{"formula": "cubic Al12Ni(001) slab", "sg": "Im-3", "case": "film thickness 3.7 Å", "xc": "LDA", "density of states within about 0.2 eV of the Fermi level [states/eV per atom]": 0.393}
{"formula": "tetragonal La2Mg3Sr", "sg": "P4/mmm", "xc": "v2-sregTM", "computed band gap [eV]": 0.00}
{"formula": "Ca4MgSe5", "sg": "R-3m", "case": "neutral Se interstitial, 40-atom cell, from the pure elements", "xc": "PBEsol", "defect formation energy [eV]": 1.79}
{"formula": "Mn3Ni", "sg": "I4/mmm", "case": "(100) surface, 8.7 Å film", "xc": "PBEsol", "remark": "doubtful", "work function [eV]": 4.57}
{"formula": "tetragonal SnPbSe2(101) slab", "sg": "P4/nmm", "case": "film thickness 8.0 Å", "xc": "HSE03", "electron affinity [eV]": 3.40}
{"formula": "BaCaHgBi2", "sg": "Cmc21", "case": "(010) surface, 9.3 Å film", "xc": "HSE06", "computed smallest direct gap [eV]": 0.386}
{"formula": "hexagonal Al2RuHf6", "sg": "P-62m", "case": "neutral ruthenium-on-aluminum antisite defect, 27-atom cell, chemical potentials of the pure elements", "xc": "AM05", "remark": "doubtful: it includes the strain energy of another functional's geometry", "defect formation energy [eV]": 0.75}
{"formula": "WAl4", "sg": "P1", "case": "Bi substituting for W (11-fold site), 1 in 6", "xc": "PBEsol", "density of states within about 0.4 eV of the Fermi level [states/eV per atom]": 0.314}
{"formula": "monoclinic In6N2P3Sb", "sg": "Pm", "xc": "HISS", "density of states within about 0.4 eV of the Fermi level [states/eV per atom]": 0.059}
{"formula": "tetragonal AuLa2Ge", "sg": "P4/mmm", "case": "neutral lanthanum-on-gold antisite defect, 32-atom cell, chemical potentials of the pure elements", "xc": "PBEsol", "defect formation energy [eV]": 1.98}
{"formula": "monoclinic La4N2O3(010) slab", "sg": "C2/m", "case": "film thickness 3.7 Å", "xc": "r2SCAN", "electron affinity [eV]": 1.24}
{"formula": "tetragonal ZnPd4Ti4(001) slab", "sg": "I4/mmm", "case": "film thickness 7.6 Å", "xc": "MS0", "density of states within about 0.2 eV of the Fermi level [states/eV per atom]": 1.003}
{"formula": "Sb2Te5", "case": "neutral antimony-on-tellurium antisite defect (4-fold site) in a sheet, 35-atom simulation cell, Sb-rich chemical potentials", "xc": "r2SCAN", "remark": "doubtful: it includes the strain energy of another functional's geometry", "defect formation energy [eV]": 0.56}
{"formula": "CrAs2", "sg": "C2/m", "xc": "SevenNet-0 (machine-learned potential)", "volume [Å³/atom]": 15.5}
{"formula": "wurtzite-stannite ZnCu2SiS4", "case": "niobium substitutional on silicon, on 1 of 4 sublattice sites", "xc": "PBEsol+DMFT", "largest lasting moment of a d shell in the paramagnet [μB]": 0.952, "largest instantaneous moment of a d shell [μB]": 1.766}
{"formula": "Cd3Y3PtCu2", "sg": "P-62m", "xc": "MS-B86bl", "density of states within about 0.4 eV of the Fermi level [states/eV per atom]": 0.760}